{"compound": "rhodium(III) fluoride", "space_group": "R-3c, rhombohedral", "system": "O substitutional on F, doped with 16.7% oxygen", "method": "PBE", "lattice constant a [Å]": 4.969, "lattice constant c [Å]": 13.61, "average bond length at the dopant site (2 nearest neighbors) [Å]": 1.872, "relative change in volume per atom [%]": -0.780}